Simulation summary

Zr$_{3}$Zn$_{2}$O$_{8}$ (C2/m, No. 12) by rigid-ion Morse (force field) (remark: without LO-TO splitting) => highest optical phonon frequency at Γ 801 1/cm
CsAg2Br3 (Cmcm) by PBEsol (remark: without LO-TO splitting) => highest optical phonon frequency at Γ 186 1/cm
SbGaO2S (P4mm) by LDA (remark: without LO-TO splitting) => highest optical phonon frequency at Γ 542 1/cm
HgGaSbTe (R3m) by PBEsol+D3(BJ) (remark: without LO-TO splitting) => highest optical phonon frequency at Γ 225 1/cm
Hf$_{2}$CSe MAX phase by PET-MAD-S 1.6 (machine-learned potential) (remark: without LO-TO splitting) => highest optical phonon frequency at Γ 580 1/cm
CuNi$_{5}$Sb$_{2}$ (R$\bar{3}$m, No. 166) by PBEsol (remark: without LO-TO splitting) => highest optical phonon frequency at Γ 231 1/cm
PbSe$_{3}$ (P2$_{1}$/m, No. 11) by LDA (remark: without LO-TO splitting) => highest optical phonon frequency at Γ 323 1/cm
CuPtCo$_{2}$ (Pmmm, No. 47) by r²SCAN (remark: without LO-TO splitting) => highest optical phonon frequency at Γ 256 1/cm
Os$_{2}$SrO$_{6}$ (P6$_{3}$/mcm, No. 193) by MACE-MPA-0 (machine-learned potential) (remark: without LO-TO splitting) => highest optical phonon frequency at Γ 565 1/cm
Fe$_{3}$As (Pm$\bar{3}$m, No. 221) by SOGGA (remark: without LO-TO splitting) => highest optical phonon frequency at Γ 267 1/cm
MgAu2Ga (Fm-3m) by PET-OMat-S (machine-learned potential) (remark: without LO-TO splitting) => highest optical phonon frequency at Γ 213 1/cm
LaCsSe2 (R-3m) by PBEsol (remark: without LO-TO splitting) => highest optical phonon frequency at Γ 160 1/cm
MoZr$_{2}$Mg (P4/mmm, No. 123) by SOGGA11 (remark: doubtful: it relaxed to a cell whose proportions differ from the given one's by over 8%; without LO-TO splitting) => highest optical phonon frequency at Γ 215 1/cm
C8H18N2O4 (C2/m), at 4 GPa by PET-OMat-S+D3(BJ) (machine-learned potential) (remark: without LO-TO splitting) => highest optical phonon frequency at Γ 3107 1/cm
SrAg2AlSe4 (I222) by PET-OMat-S (machine-learned potential) (remark: without LO-TO splitting) => highest optical phonon frequency at Γ 335 1/cm
ordered Zn$_{0.2}$Hg$_{0.8}$Se$_{0.4}$Te$_{0.6}$ (C2/m, No. 12) by SevenNet-0 (machine-learned potential) (remark: without LO-TO splitting) => highest optical phonon frequency at Γ 151 1/cm
Pb$_{3}$SnMg$_{4}$Sr$_{4}$ (Pm, No. 6) by PET-OMAD-S (machine-learned potential) (remark: without LO-TO splitting) => highest optical phonon frequency at Γ 216 1/cm
ZnPbMg$_{2}$S$_{4}$ (P3m1, No. 156) by MACE-MPA-0 (machine-learned potential) (remark: without LO-TO splitting) => highest optical phonon frequency at Γ 345 1/cm
CdGaSiN3 (Cc) by MACE-MPA-0 (machine-learned potential) (remark: without LO-TO splitting) => highest optical phonon frequency at Γ 799 1/cm
PbLa$_{2}$I$_{2}$ (R$\bar{3}$m, No. 166) by rev-vdW-DF2 (remark: without LO-TO splitting) => highest optical phonon frequency at Γ 141 1/cm
NiCoFe$_{2}$ (P$\bar{6}$m2, No. 187) by MACE-MPA-0 (machine-learned potential) (remark: without LO-TO splitting) => highest optical phonon frequency at Γ 225 1/cm
Co$_{3}$RuMoW (R3m, No. 160) by PET-OMat-S (machine-learned potential) (remark: without LO-TO splitting) => highest optical phonon frequency at Γ 383 1/cm
Al$_{5}$NiRh$_{4}$ (P4/mmm, No. 123) by PBEsol (remark: without LO-TO splitting) => highest optical phonon frequency at Γ 409 1/cm
C$_{12}$H$_{10}$Br$_{2}$CdN$_{2}$O$_{4}$ (P$\bar{1}$, No. 2) by MACE-MPA-0+D3(BJ) (machine-learned potential) (remark: doubtful: it relaxed to a cell whose proportions differ from the given one's by over 8%; without LO-TO splitting) => highest optical phonon frequency at Γ 3153 1/cm
CrTiNbN3 (P3m1) by SevenNet-0 (machine-learned potential) (remark: without LO-TO splitting) => highest optical phonon frequency at Γ 619 1/cm
CAl$_{4}$Cl$_{6}$O (R3m, No. 160) by SevenNet-l3i5+D3(BJ) (machine-learned potential) (remark: without LO-TO splitting) => highest optical phonon frequency at Γ 2149 1/cm
LuAu2 (P6/mmm) by PBEsol (remark: without LO-TO splitting) => highest optical phonon frequency at Γ 157 1/cm
Ti$_{2}$La$_{2}$O$_{7}$ (C2/m, No. 12) by MACE-MPA-0 (machine-learned potential) (remark: without LO-TO splitting) => highest optical phonon frequency at Γ 785 1/cm
Ga$_{7}$N$_{2}$P$_{3}$As$_{2}$ (R3m, No. 160) by PET-OMAD-S (machine-learned potential) (remark: without LO-TO splitting) => highest optical phonon frequency at Γ 584 1/cm
Cu$_{15}$Ir (P$\bar{6}$m2, No. 187) by PBEsol (remark: without LO-TO splitting) => highest optical phonon frequency at Γ 271 1/cm
AlCo$_{3}$MoTa$_{3}$ (P$\bar{6}$m2, No. 187) by PET-OMat-S (machine-learned potential) (remark: without LO-TO splitting) => highest optical phonon frequency at Γ 322 1/cm
C2H6N4Se2 (P21/c) by PET-MAD-S 1.6+D3(BJ) (machine-learned potential) (remark: without LO-TO splitting) => highest optical phonon frequency at Γ 3324 1/cm